* CaLaCrTaO6 (Pc): r2SCAN+U mh* (25° from a*) 6.3 m₀, hole mass along the b-axis 41 m₀, hole effective mass at 5° from [10−1] 46 m₀
* Mg3Rh2ZnIn3 (P-62m): DFT (r2SCAN) spectral extent of optical hyperbolicity 0.00 eV, average interband ε₂ between 800 and 2500 nm 48
* RbHgAuSe2 (P2/c): r2SCAN+rVV10 4p orbital population per Rb atom (occupied states) 6.0, Rb 4p-band center vs. VBM (occupied states) -11.31 eV, 5d orbital population per Hg atom (occupied states) 10, Hg 5d-band center vs. VBM (occupied states) -6.81 eV, 5d orbital population per Au atom (occupied states) 9.6, Au 5d-band center vs. VBM (occupied states) -3.39 eV
* Zr2CuAl2 (C2/m): DFT (r2SCAN) worst-axis ρ0λ 24.4 ×10⁻¹⁶ Ω m²
* ThRuH3 (Cmcm): DFT (r2SCAN) interband part of Im ε(ω) at a photon energy of 3 eV 15, interband part of Im ε(ω) at a photon energy of 5 eV 6.0
* PtTi2Te6 (P-31m): r2SCAN+rVV10 5p orbital population per Te atom (occupied states) 4.3, barycentre of the filled part of the Te 5p band referenced to the Fermi energy -3.19 eV
* Ba5Mn3O12Cl apatite: r2SCAN+U elastic stiffness constant C11 93.2 GPa, elastic stiffness constant C12 38.3 GPa, elastic stiffness constant C13 45.8 GPa, elastic stiffness constant C33 118 GPa, elastic stiffness constant C44 28.9 GPa
* SrRhNpO6 (P-31c): DFT (r2SCAN) formation energy relative to the convex hull 116 meV per atom, cohesive energy per atom 5.57 eV per atom, theoretical density 6.56 g/cm³, ΔEf with SOC -2.431 eV per atom
* Tl2PbInBr6 (R3): r2SCAN+rVV10 magnetic moment 0.00 μB per atom
* K2Cd(SeCN)4·2H2O (C2/c): r2SCAN+rVV10 shifted to the HSE06 gap long-wavelength refractive index 1.87, optical permittivity ε_opt 3.48, refractive index n (λ = 589 nm) 1.92, zero-frequency electronic birefringence Δn(0) 0.152, birefringence value (Δn) at λ = 589 nm 0.170, Vd 21
* Sc5HfRu6 (Immm): DFT (r2SCAN) N(EF) with SOC 0.65 per eV per atom, spin-orbit-corrected cohesive energy E_coh 5.85 eV per atom
* Ag2Sc2SnS6 (C2/m): r2SCAN shifted to the HSE06 gap long-wavelength refractive index 2.72, optical permittivity ε_opt 7.38, refractive index n (λ = 589 nm) 3.06, zero-frequency electronic birefringence Δn(0) 0.093, birefringence value (Δn) at λ = 589 nm 0.341, energy at which direct absorption first reaches 1 per micrometre 1.79 eV
* C28H46Ni (P-1): r2SCAN+rVV10 me* (6° from [1−10]) 9.9 m₀, me* (16° from [101]) 27 m₀
* NiCo2Te4 (Fd-3m): DFT (r2SCAN) rigidity modulus 43.8 GPa, Young's modulus 113 GPa, Poisson's ratio (μ) 0.29, theoretical density 7.78 g/cm³, bulk modulus 91.4 GPa, universal anisotropy index A^U 0.03
* Hg3Te2Se (Imm2): r2SCAN+rVV10 interband part of Im ε(ω) at a photon energy of 0.5 eV 4.5, interband part of Im ε(ω) at a photon energy of 0.75 eV 4.4, interband part of Im ε(ω) at a photon energy of 1 eV 4.5, interband part of Im ε(ω) at a photon energy of 1.25 eV 4.9, interband part of Im ε(ω) at a photon energy of 1.5 eV 5.9, interband part of Im ε(ω) at a photon energy of 2 eV 12
* Ca4Al2N (I41/amd): DFT (r2SCAN) bulk elastic modulus 49 GPa
* Rb2Y4Cu4S9 (C2/m): hybrid DFT (HSE06) theoretical band gap 1.87 eV
* InS (C2/m): r2SCAN+rVV10 average Bader volume of In 20.6 Å^3, average Bader volume of S 26.3 Å^3
* BaPt2Al (R-3m): DFT (r2SCAN) spectral extent of optical hyperbolicity 0.00 eV, average interband ε₂ between 800 and 2500 nm 27
* Mn2NbGa (P4/mmm): DFT (r2SCAN) formation enthalpy -0.16 eV per atom
* La2MnFeO6 (P-1): r2SCAN+U 3d orbital population per Fe atom (occupied states) 6.1, Fe 3d-band center vs. VBM (occupied states) -3.69 eV, 2p orbital population per O atom (occupied states) 4.9, O 2p-band center vs. VBM (occupied states) -3.97 eV
* La4AuSn (P21/m): DFT (r2SCAN) magnetic moment 0.01 μB per atom
* BaAgAsSe3 (C2/m): r2SCAN+rVV10 formation enthalpy -0.87 eV per atom
* Gd2CF2 (P-3m1): hybrid DFT (HSE06) theoretical direct gap Eg^dir 1.87 eV
* cubic Na2MoO4: hybrid DFT (HSE06) theoretical direct gap Eg^dir 6.00 eV, theoretical electronic band gap Eg with SOC included 5.97 eV; vs measured: optical gap 4.57 eV (absorption edge from [F(R)hv]^2 plot, UV-Vis diffuse reflectance)
* Pt5AuZn4 (P4/mmm): DFT (r2SCAN) unscreened intraband plasma energy 7.09 eV, minimum principal-axis bare plasma energy ħω_p,min 6.93 eV, plasmonic figure of merit −ε′/ε″ at 633 nm 0.42, solar absorptance αs (opaque) 33 %, daylight transmission at 10 nm thickness 28 %, spectral extent of optical hyperbolicity 0.00 eV
* CsFeGaF6 (C2): r2SCAN+U formation energy relative to the convex hull 44 meV per atom, theoretical density 3.81 g/cm³
* Ba2Pt4CuZn3 (P-4m2): DFT (r2SCAN) electronic density of states at the Fermi level N(EF) 0.25 per eV per atom
* CsLuP2O7 (P21/c): DFT (r2SCAN) elastic stiffness constant C44 21.8 GPa, elastic stiffness constant C55 23.9 GPa, elastic stiffness constant C66 52.7 GPa, elastic stiffness constant C15 5.4 GPa, elastic stiffness constant C25 5.1 GPa, elastic stiffness constant C35 1.1 GPa
* MnTiO4 (P21/c): r2SCAN+U elastic stiffness constant C44 168 GPa, elastic stiffness constant C55 120 GPa, elastic stiffness constant C66 209 GPa, elastic stiffness constant C15 55.0 GPa, elastic stiffness constant C25 -18.7 GPa, elastic stiffness constant C35 33.3 GPa
* K3InSe3 (C2/m): r2SCAN+rVV10 conduction-band effective mass at 20° from the normal to the (001) plane 0.27 m₀, effective electron mass in the b direction 0.31 m₀, me* (17° from [10−1]) 0.38 m₀
* LiBaAsF6 (P312): DFT (r2SCAN) 2p orbital population per F atom (occupied states) 5.7, F 2p-band center vs. VBM (occupied states) -3.66 eV